Simulation summary

With DFT-PBEsol, we obtain for Ru<sub>36</sub>Al<sub>54</sub>O<sub>10</sub> with an amorphous structure (liquid-quenched) (remark: its elements have begun to separate, so it may depend on the cell's size; a learned potential made the glass) a typical nearest-neighbour O–O separation of 2.63 Å, a typical separation between each O atom and its closest Ru atom of 3.34 Å, a typical separation between each O atom and its closest Al atom of 1.82 Å, a typical nearest-neighbour Ru–Ru separation of 2.70 Å, a typical separation between each Ru atom and its closest Al atom of 2.45 Å and a typical nearest-neighbour Al–Al separation of 2.64 Å.